Calculated properties

[r2SCAN] ScHfNi (space group Pnma): formation energy = -0.37 eV/atom
[r2SCAN+U] Na2Sr3NpO6 (space group C2/m): formation energy = -2.84 eV/atom
[r2SCAN] VRhPt14 (space group P4/mmm): formation energy = -0.16 eV/atom
[r2SCAN] SrPdSi2 (space group Cmcm): formation energy = -0.63 eV/atom
[r2SCAN] MgMn2Pt3 (space group P4/mmm): formation energy = -0.79 eV/atom
[r2SCAN] Sr3Rh4Si4 (space group Immm): formation energy = -0.82 eV/atom
[r2SCAN+rVV10] C22H20CoN6O10 (space group P-1): formation energy = -0.41 eV/atom
[r2SCAN] PdCuGa4 (space group I4/mcm): formation energy = -0.21 eV/atom
[r2SCAN+rVV10] Rb2Cr2US6 (space group C2/m): formation energy = -1.42 eV/atom
[r2SCAN] Ta2Cr3Mn (space group R-3m): formation energy = 0.04 eV/atom
[r2SCAN+U] Na4Ni7(PO4)6 (space group Cm): formation energy = -2.13 eV/atom
[r2SCAN] Ca2Au5Sn (space group I4mm): formation energy = -0.51 eV/atom
[r2SCAN] SrPd6Al4 (space group P-6m2): formation energy = -0.83 eV/atom
[r2SCAN] Y3AlSi3 (space group Cmcm): formation energy = -0.81 eV/atom
[r2SCAN+rVV10] ZnSn2Bi (space group R3m): formation energy = 0.14 eV/atom
[r2SCAN] TiNb2Rh9 (space group P4/mmm): formation energy = -0.61 eV/atom
[r2SCAN] Sr6IrIn2 (space group P2_1/c): formation energy = -0.32 eV/atom
[r2SCAN+rVV10] Rb3Pa2S5Br2 (space group I4/mmm): formation energy = -1.83 eV/atom
[r2SCAN] La2PdAu3In4 (space group P-4m2): formation energy = -0.70 eV/atom
[r2SCAN] La3Ni6Rh2Pt (space group R-3m): formation energy = -0.42 eV/atom
[r2SCAN] SrScGa4 (space group P6/mmm): formation energy = -0.59 eV/atom
[r2SCAN] TaW2 (space group Cmcm): formation energy = -0.11 eV/atom
[r2SCAN] SrYAg (space group I4mm): formation energy = -0.11 eV/atom
[r2SCAN] Tl2RuOF5 (space group I4mm): formation energy = -1.88 eV/atom
[r2SCAN] Sc2Au2Zn3 (space group C2/m): formation energy = -0.57 eV/atom
[r2SCAN] Ag4Cu3F10 (space group I4/mmm): formation energy = -1.48 eV/atom
[r2SCAN+rVV10] K3SbTe4 (space group I-43m): formation energy = -0.81 eV/atom
[r2SCAN] CuZnSi2O6 (space group C2/c): formation energy = -2.25 eV/atom
[r2SCAN+rVV10] Fr2GaAlSe4 (space group C2): formation energy = -1.24 eV/atom
[r2SCAN] K2Cu2TiS4 (space group P4_2/mcm): formation energy = -1.24 eV/atom
[r2SCAN+rVV10] C19H12N2O2 (space group C222_1): formation energy = -0.06 eV/atom
[r2SCAN+rVV10] CsSnBi (space group P63mc): formation energy = -0.38 eV/atom